Simulation summary

crystal & symmetry & system & theory & remark & computed maximum gap around the Fermi energy [eV] & computed energy gap between occupied and unoccupied states [eV] & measured \\
\hline
β-CsBiS2 & P21/c & neutral Cs vacancy, 32-atom cell & DFT-PBEsol & doubtful: the moment doesn't fit the electron count, so bands are partly filled on this k-mesh & 1.014 & 0.000 & undoped CsBiS2 (β, CsSbS2 type, P21/c): band gap = 1.43 eV \\
trigonal ScInW$_{2}$O$_{8}$ (scandium indium tungsten oxide) & P$\bar{3}$m1, no. 164 & substitutional Mo on the W site, Mo doping level: 8.33% & DFT-PBEsol & - & 3.095 & 3.095 & - \\